First-principles data

optB88-vdW predicts that HfTiAl<sub>2</sub> (P4/mmm, no. 123) has a softest optical mode frequency at q = 0 (negative if unstable) of 199.1 cm-1. r²SCAN predicts that YAu<sub>5</sub> (P4/mmm, no. 123) has an E<sub>form</sub> of -0.44 eV per atom. PET-MAD-S 1.6 (machine-learned potential) gives KAg<sub>2</sub>AsCl<sub>6</sub> (R-3, no. 148) an elastic modulus C<sub>44</sub> of 5.55 GPa, a Voigt-Reuss-Hill Poisson ratio ν<sub>VRH</sub> of 0.323, a longitudinal sound speed in the polycrystalline material of 2.850 km/s, a polycrystalline shear wave velocity of 1.459 km/s and a Debye characteristic temperature from elastic data of 158.7 K. HSE06+BSE gives Cs<sub>3</sub>F<sub>2</sub>Cl (P-3m1, no. 164) a RI at 589 nm (incl. excitons) of 1.679. r2SCAN+D3(BJ) gives β-GaS (P6<sub>3</sub>/mmc, no. 194) (+2.25% [1-100]/[11-20] shear strain) a softest optical mode frequency at q = 0 (negative if unstable) of 21.23 cm-1. HSE predicts that In<sub>4</sub>Se<sub>5</sub>S (Pm, no. 6) has a computed energy band gap of 1.59 eV. MACE-MPA-0 (machine-learned potential) gives FeBe3 (P4/mmm) (remark: not the ground state) a highest Γ-point phonon frequency of the simulation cell of 579.0 cm-1. PET-OMat-S (machine-learned potential) gives MgCd<sub>2</sub>Zn<sub>2</sub>Se<sub>5</sub> (Imm2, no. 44) an atomic volume of 26.7 Å³/atom.